We ran ωB97X-D3(BJ) on gaseous ZrCl3(dmae)⁻ (doublet, anion of: trichloro(2-dimethylaminoethoxo)zirconium) and found that its maximum Hirshfeld Nα − Nβ on one Cl atom is 0.06 and its Hirshfeld spin population on the 2-dimethylaminoethoxo ligand is 0.07. When gaseous NbCl4(OiPr)⁺ (doublet, cation of: tetrachloro(isopropoxo)niobium) is calculated with ωB97X-D3(BJ) (remark: the ion is at best metastable), the maximum Hirshfeld Nα − Nβ on one Cl atom is 0.50 and the Hirshfeld spin population of the OiPr group is 0.00.